DFT results

Crystal  Space group  System  Theory  Result
Ru2TaIn  Fm-3m  temperature: 300  r2SCAN+rVV10  proportion of heat-carrying phonon scattering due to four-phonon interactions in an r2SCAN BTE calculation at 300 K 5.5 %; thermal-conductivity-weighted median phonon mean free path at 300 K from r2SCAN BTE calculations 47.0 nm; isotope effect P = κ_pure/κ_nat − 1 on the lattice thermal conductivity at 300 K in vdW-corrected r2SCAN 8.0 %
LiTaW2ON4  P-6c2  temperature: 300  r²SCAN  proportion of heat-carrying phonon scattering due to four-phonon interactions in an r2SCAN BTE calculation at 300 K 10.1 %; thermal-conductivity-weighted median phonon mean free path at 300 K from r2SCAN BTE calculations 40.1 nm
KAg3Sn4Ge3Si3As12  R3  temperature: 300  r2SCAN+rVV10  proportion of heat-carrying phonon scattering due to four-phonon interactions in an r2SCAN BTE calculation at 300 K 19.0 %; thermal-conductivity-weighted median phonon mean free path at 300 K from r2SCAN BTE calculations 17.3 nm
LiCrO2  Pnma  temperature: 300, grain: 20  r²SCAN  proportion of heat-carrying phonon scattering due to four-phonon interactions in an r2SCAN BTE calculation at 300 K 8.2 %; thermal-conductivity-weighted median phonon mean free path at 300 K from r2SCAN BTE calculations 26.2 nm
wurtzite InN  P63mc  temperature: 300, grain: 20  r2SCAN+rVV10  proportion of heat-carrying phonon scattering due to four-phonon interactions in an r2SCAN BTE calculation at 300 K 10.0 %; thermal-conductivity-weighted median phonon mean free path at 300 K from r2SCAN BTE calculations 274.7 nm
CuV2O6  P21/c  temperature: 300  r²SCAN  proportion of heat-carrying phonon scattering due to four-phonon interactions in an r2SCAN BTE calculation at 300 K 7.3 %; thermal-conductivity-weighted median phonon mean free path at 300 K from r2SCAN BTE calculations 14.3 nm
ScAl2V8(BO3)11  R32  temperature: 300  r²SCAN  proportion of heat-carrying phonon scattering due to four-phonon interactions in an r2SCAN BTE calculation at 300 K 2.6 %; thermal-conductivity-weighted median phonon mean free path at 300 K from r2SCAN BTE calculations 49.5 nm
ZrTiRu3RhAlSi  R3m  temperature: 300  r²SCAN  proportion of heat-carrying phonon scattering due to four-phonon interactions in an r2SCAN BTE calculation at 300 K 3.0 %; thermal-conductivity-weighted median phonon mean free path at 300 K from r2SCAN BTE calculations 37.9 nm
Sr2Si5N8  Cc  temperature: 300  r²SCAN  proportion of heat-carrying phonon scattering due to four-phonon interactions in an r2SCAN BTE calculation at 300 K 3.5 %; thermal-conductivity-weighted median phonon mean free path at 300 K from r2SCAN BTE calculations 173.1 nm
ZnWN2  P63mc  temperature: 300  r²SCAN  proportion of heat-carrying phonon scattering due to four-phonon interactions in an r2SCAN BTE calculation at 300 K 9.5 %; thermal-conductivity-weighted median phonon mean free path at 300 K from r2SCAN BTE calculations 45.0 nm
CaPtSn2O6  Cmmm  temperature: 300  r²SCAN  proportion of heat-carrying phonon scattering due to four-phonon interactions in an r2SCAN BTE calculation at 300 K 5.4 %; thermal-conductivity-weighted median phonon mean free path at 300 K from r2SCAN BTE calculations 92.0 nm
ordered NiW0.5Mo0.5Se2Cl2  P-6m2  temperature: 300  r2SCAN+rVV10  proportion of heat-carrying phonon scattering due to four-phonon interactions in an r2SCAN BTE calculation at 300 K 3.8 %; thermal-conductivity-weighted median phonon mean free path at 300 K from r2SCAN BTE calculations 77.0 nm